Computed values

crystal  symmetry  case  method  remark  result
amorphous Ta₂O₅ layer between (001)-oriented TiN electrodes  -  Ta atom (bonded to 4 O at 1.72 to 1.94 Å; 3.0 Å into the amorphous Ta2O5 from the electrode's outer plane) in a stack  r²SCAN ΔSCF  atoms' shifts narrowly missed their lab check; one small model of the interface; a final state screened by an electron from the metal, up to 1 eV under the poorly screened one; the oxide's binding energies are probably too high  Ta 4f binding-energy shift from gaseous TaF₅ (Fermi-level reference for the solid, vacuum-level reference for the gas) -10.40 eV
a-GaZnO (Ga:Zn = 1:1)  -  O atom (bonded to 1 Ga and 2 Zn; 3.56 Å from the defect) at interstitial H (charge +1; as a hydroxyl; nearest metals Zn at 2.4 Å, Zn at 2.5 Å, Zn at 2.5 Å, Ga at 3.0 Å and Zn at 3.0 Å)  LAK on r²SCAN geometries  such values missed their lab check; a learned potential made the glass  ¹⁷O NMR quadrupolar coupling parameter C_Q 3.19 MHz
Ti₂AlN  P6₃/mmc  substitutional Ir on the Ti site  optB86b-vdW on r²SCAN geometries  not checked against measurements  Ir impurity formation energy, referenced to bulk Ir and bulk Ti 2.45 eV
otherwise clean Si(001)-2×1  -  reaction Al(CH3)2* → AlCH3* + CH3* (decomposition of an adsorbed fragment; the group's CH3 moves to a surface Si atom that is three or more bonds from its site, and its Al atom bonds to a surface Si atom that is two bonds from its site) at the two atoms of one dimer (Si-Al(CH3)2 and Si-CH3), 2.36 nm² cell  r²SCAN+rVV10  the reference surface relaxed to a lower form  lower limit of the transition-state imaginary frequency 199 cm^-1
amorphous phase of In-Ga-Zn-O with 3:2:1 cation stoichiometry  -  O atom (bonded to 1 In and 2 Ga; 2.75 Å from the defect) at an O vacancy holding one H (charge -1; as H on metal; the missing O was bonded to 2 In and 2 Ga; nearest metals Ga at 1.7 Å, Ga at 1.9 Å, In at 2.9 Å, In at 3.4 Å and In at 3.4 Å)  r2SCAN meta-GGA  not checked against measurements; a learned potential made the glass; it may ionize in a larger cell; metals trap two of the electrons, and in HSE06 such forms are almost never as stable as charge +1; includes a lasting rearrangement of the glass; without the cell's charged background, about 0.2 eV higher per unit of positive charge; with the core hole its sign may differ  initial-state contribution to the O 1s binding energy shift from the average over O atoms in the defect-free film 0.28 eV; initial-state oxygen 1s core-electron binding energy minus that of the same atom without the defect 0.14 eV
clean α-Al₂O₃(11̄02) surface  -  N atom (bonded to 2 C, and to Al of the surface) of intact adsorbed pyridine, coverage 0.82 per nm²  PBEsol ΔSCF on r²SCAN+rVV10 geometries  -  EB(N 1s) (adsorbate-free surface E_vac = 0, calibrated to one experimental line) 405.63 eV
polar orthorhombic (Pca21) Hf0.5Zr0.5O2 with Ho on 18.8% of the cation sites and compensating vacancies on 4.69% of the O sites  -  stress-free, one quasi-random Hf13Zr13Ho6O61 cell  r2SCAN meta-GGA  not checked against measurements; the polar phase is strongly distorted; a more distorted form of the stress-free polar phase is lower  average high-frequency dielectric constant ε∞ 4.66
lithium- and zirconium-codoped wurtzite GaN, with 8.33% and 16.7% of cation sites occupied, respectively  -  stress-free, one quasi-random Ga36Zr8Li4N48 cell, lowest unconstrained path found for polarization reversal in 48 formula units  GGA-PBEsol  not checked against measurements  ferroelectric switching barrier 76.3 meV per formula unit
monoclinic HfO₂  P2₁/c  H–W defect pair (Hᵢ–W_Hf), charge 0, spin 1/2, about C1 symmetry, nucleus: O with 1 W at 2.01 Å, 2 Hf at 2.05 to 2.14 Å and 1 H at 2.18 Å, 2.01 Å from the atom with the most spin  PBEsol on HSE06 geometries  -  isotropic ¹⁷O HFCC 3.65 MHz; ¹⁷O anisotropic hfi parameter (A∥ − a)/2 -6.93 MHz; ¹⁷O quadrupolar coupling constant CQ -2.59 MHz; spin-up minus spin-down electron count in the atom's Voronoi cell 0.057 electrons
α-cristobalite SiO2(101) with 4.9 single silanols per nm²  -  band of the symmetric B-O stretch of OH bonded to B (mixed with the Si-O stretch of O bonded to B and Si; motion of the slab's own bonds; one mode per cell) at the reacting site before the step B-O-H* + Hf(NMe2)4 → B-O-Hf(NMe2)3* + HNMe2 (earlier: BCl3 binds at O-H and loses Cl as HCl, then H2O replaces the grafted group's Cl with OH, releasing HCl (twice)), 1.6 nm² cell  GGA-PBEsol  -  mean bond length ⟨r⟩ of the stretching bonds 1.378 Å
Co dopant at a twin boundary on the (213̄1) plane of hcp ruthenium  -  substituting for Ru, 3.21 solute atoms per nm²  LDA + Landauer transport  the same calculation in r2SCAN missed its lab check on pure metals' clean boundaries; what a magnetic solute adds depends strongly on the functional; the functionals differ on the solute's moment; may not be converged; its magnetic state is unsure  solute-induced increase in specific grain boundary resistance -0.001 fΩ m²; specific resistance 0.758 fΩ m²; 1 − T̄ (T̄ = mean electron transmission probability) 53.4 %; area-normalised Landauer conductance, G/A 0.7049 ×10¹⁵ S/m²
TaC  Fm3̄m  freestanding nanowire (growth direction [110], diameter 1.27 nm), 36 atoms per repeat, as Ta18C18  PBEsol on rescaled r²SCAN geometries  not checked against measurements  per-atom excess energy E_exc vs. bulk (0 K) 0.756 eV per atom; excess energy per unit nominal surface area at 0 K 3.49 J/m2
N vacancy near the Si₃N₄/GaN interface, polar faces of GaN  -  1.4 Å into the amorphous Si3N4 from interface 2, the N face, (000-1), of GaN against Si3N4  TASK  one site in one model; a metastable level in HSE06; the same calculation in HSE06 missed its lab check  (+1/0) charge transition level above the VBM of GaN 2.94 eV; (0/-1) charge transition level above the VBM of GaN 1.74 eV
gas-phase dissociative ionization e⁻ + SiCl3(NEtMe) → SiCl3⁺ + NEtMe + 2 e⁻  -  -  CCSD(T)//ωB97X-D3(BJ)  not checked against measurements  thermodynamic energy threshold E_thr at 0 K 12.08 eV
bilayer of a-HfO₂ on top of a-InGaZnO₄  -  Ga atom (bonded to 4 O at 1.82 to 1.92 Å; 3.4 Å from the defect's centre; 4.1 Å into the amorphous InGaZnO4 from the interface) at an O vacancy (charge +2; 2.4 Å into the amorphous InGaZnO4 from the interface) in a stack  HSE06 ΔSCF  atoms' shifts narrowly missed their lab check; one small model of the interface; includes a wider rearrangement of the stack; atoms move off their sites  ΔBE(Ga 2p) vs. the interior mean of defect-free amorphous InGaZnO₄ 0.54 eV
reaction NbH3Cp2* → NbH2Cp2* + H* on Si-terminated NbSi2(10-12) precovered with 4.9 I per nm²  -  2.05 nm² cell  harmonic transition-state theory on optB88-vdW//rev-vdW-DF2  the same calculation in rev-vdW-DF2 missed its lab check on clean surfaces' barriers; the surface itself rearranges; may be too fast, as any rise to the separated fragments isn't counted  log10 of the forward rate constant in s⁻¹ at 200 °C 5.7; log10 of the forward rate constant in s⁻¹ at 300 °C 6.9; log10 of the forward rate constant in s⁻¹ at 400 °C 7.9